First-principles data

[HSE06 on r²SCAN+rVV10 geometries] Fe-substituted m-phase HfO₂ (P21/c) with a Fe cation fraction of 12.5% and a compensating O-vacancy fraction of 3.12%, fully relaxed, single Hf₂₈Fe₄O₆₂ SQS (remark: not checked against measurements): energy above the polar orthorhombic phase (Pca2_1) = -67.5 meV per formula unit
[r²SCAN+rVV10] HfO₂:Ta,N (P21/c monoclinic) with 12.5% cation-site Ta and 6.25% anion-site N, fully relaxed, single Hf₂₈Ta₄O₆₀N₄ SQS (remark: not checked against measurements): energy above the polar orthorhombic phase (Pca2_1) = -59.3 meV per formula unit